Calculated properties

shorted metal-ferroelectric-metal structure of Pca2_1 Hf0.5Zr0.5O2(001) with W(110) as top and bottom electrodes, t = 8 cation layers, ordered alloy, εxx = εyy = -1%, bcc W strained to film, monodomain, abrupt interfaces, P = 0 for cubic fluorite
functional: PBEsol on r²SCAN+rVV10 geometries
remark: the same calculation in r2SCAN+rVV10 missed its lab check; includes any change in the interface's bonding
change in the electron barrier on polarization switching (pointing away from the electrode minus toward it): -0.19 eV